PET-OMAD-S (machine-learned potential) gives Mo3 Nb1 (P4/mmm, tetragonal) a K$_0$ of 230 GPa.

MACE-MPA-0 (machine-learned potential) gives TaNbN2 (Pmm2) (2 + 2 superlattice) a K$_0$ of 335 GPa.

PET-OMAD-S (machine-learned potential) gives C1 Mo1 N1 Ti2 W1 (Pmm2, orthorhombic) (superlattice with a 2 + 2 repeat) a K$_0$ of 209 GPa.

PET-OMat-S (machine-learned potential) predicts that Co1 Ge1 Ni1 Si1 (Pm, monoclinic) has a K$_0$ of 161 GPa.

PET-OMat-S (machine-learned potential) gives S2 Sc1 Tl1 (R$\bar{3}$m, rhombohedral) a K$_0$ of 51 GPa.

PET-MAD-S 1.6 (machine-learned potential) gives Pd1 Pt1 Se2 Te2 (P2, monoclinic) (superlattice with a 2 + 2 repeat) a K$_0$ of 35 GPa.

MACE-MPA-0 (machine-learned potential) gives Co1 Fe2 Mn1 Ni2 Pd2 (Pmmm, orthorhombic) (superlattice with a 1 + 1 repeat) a K$_0$ of 165 GPa.

Stillinger-Weber (force field) gives Hg2 S1 Se1 Te2 Zn2 (P3m1, trigonal) (superlattice with a 1 + 1 repeat) a K$_0$ of 58 GPa.